First-principles data

formula  case  functional  remark  base-10 logarithm of the uptake rate on Mo(110) relative to SiO2 at 150 °C
bare Mo(110) surface relative to amorphous SiO2 with 4.1 OH nm⁻²  initial uptake of tricarbonyl(trimethylenemethane)ruthenium after the inhibitor ethanol (100 Pa; a full layer wherever it stays), precursor at 10 Pa  transition-state theory on r2SCAN+rVV10 (no better than guessing on published processes)  this method missed its lab check on sticking probabilities; first steps on ideal surfaces, not a film's selectivity; one patch of a glass that a learned potential made; the reference surface relaxed to a lower form; the slab has a lower form; this approach missed its lab check on selectivity; uptake on Mo(110) is rough  3.1